According to optPBE-vdW, SnZnSe2 [Pmmn] has a volume of 27.7 Å³ per atom.